Computed values

| formula | symmetry | system | functional | remark | volume [Å³/atom] |
|---|---|---|---|---|---|
| orthorhombic ordered Hf<sub>0.5</sub>Ti<sub>0.5</sub>Se<sub>2</sub> | Cmmm, #65 | - | LDA | - | 23.3 |
| rhombohedral AlInSe<sub>3</sub> | R32, #155 | - | SevenNet-l3i5 (machine-learned potential) | - | 23.9 |
| hexagonal AgTi<sub>2</sub> | P6<sub>3</sub>/mmc, #194 | - | r2SCAN | doubtful | 17.5 |
| monoclinic ordered MoVS<sub>3.5</sub>Se<sub>0.5</sub> | Pm, #6 | uniaxial [001] strain of -2% | PBE+D3(BJ) | - | 16.8 |
| tetragonal BiInLaRh<sub>2</sub> | I4mm, #107 | - | PBE | - | 24.0 |
| Sc3PbC | Pm-3m | - | r2SCAN | - | 18.9 |
| monoclinic ordered GeS<sub>0.5</sub>Se<sub>1.5</sub> | C2, #5 | - | SevenNet-0 (machine-learned potential) | - | 28.3 |
| monoclinic ordered Mo<sub>0.5</sub>W<sub>0.5</sub>S<sub>2</sub> | Cm, #8 | - | optB88-vdW | - | 18.2 |